Simulation summary

As measured, DyVO4 (I41/amd) has an ordered moment of 9 μB (for Dy, 1.85 K). hybrid DFT (HSE06) gives DyVO4 (I41/amd) a maximum local spin moment of 4.912 μ_B.

DFT (r2SCAN) gives the point defect C_O (6-fold site) in trigonal Ba₃SrNb₂O₉ (P3̄m1, #164) (site fraction 1/18) (remark: doubtful) a maximum local spin moment of 1.233 μ_B.

PBEsol+U predicts that rhombohedral Ba₃NiO₄ (R3̄c, #167) has a maximum local spin moment of 1.444 μ_B.

DFT-PBEsol predicts that monoclinic CsVP₂S₇ (C2, #5) has a maximum local spin moment of 1.729 μ_B.

hybrid DFT (HSE06) predicts that monoclinic Cr₂CuAgSbS₆ (C2, #5) has a maximum local spin moment of 2.976 μ_B and an alloy formation enthalpy from the C2/m parent compounds Cr₂Ag₂SbS₆ and Cr₂Cu₂SbS₆ of 8.051 meV atom⁻¹.

vdW-DF-C09 gives the monoclinic Na₂CrF₄(010) surface (P2₁/c, #14) (film thickness 14.0 Å) a maximum local spin moment of 3.679 μ_B.

HISS predicts that monoclinic BaMnAs₂O₈ (C2/m, #12) (remark: not the ground state) has a maximum local spin moment of 2.753 μ_B.

AK13 predicts that triclinic ReSi₁₁N₁₆ (P1, #1) has a maximum local spin moment of 0.880 μ_B.

BLYP gives the cubic Tl₂ReCl₆(111) surface (Fm3̄m, #225) (film thickness 11.2 Å) (remark: not the ground state) a maximum local spin moment of 2.100 μ_B.

DSH predicts that the neutral point defect V_Si (next to 3 Ge and 1 Si) in tetragonal ordered Ge₀.₃₇₅Si₀.₆₂₅ (I4̄2m, #121) (64 atoms per supercell) has a maximum local spin moment of 0.182 μ_B.

r²SCAN+rVV10 predicts that a neutral O vacancy (next to 1 Ti) in tetragonal BaTiO3 (P4mm) (30-atom cell) has a maximum local spin moment of 0.249 μ_B.

HISS predicts that the corundum-type vanadium sesquioxide(101̄1) surface (film thickness 4.0 Å) has a maximum local spin moment of 1.456 μ_B.

DFT (r2SCAN) gives the point defect Pt_Ti in rhombohedral Tl₂InTiCl₆ (R3̄, #148) (site fraction 1/4) a maximum local spin moment of 0.823 μ_B.

hybrid DFT (HSE06) gives the (100) surface of UCuBi2 (P4/nmm) (4.5 Å film) (remark: not the ground state) a maximum local spin moment of 2.622 μ_B.

DFT-PBEsol gives triclinic ordered Hf₀.₅ZrTi₀.₅MoO₆ (P1, #1) a maximum local spin moment of 1.523 μ_B and an alloy formation enthalpy from the Cm parent compounds ZrTiMoO₆ and HfZrMoO₆ of -1.479 meV atom⁻¹.

DFT (r2SCAN) gives MgV4S8 (F-43m) a maximum local spin moment of 1.491 μ_B.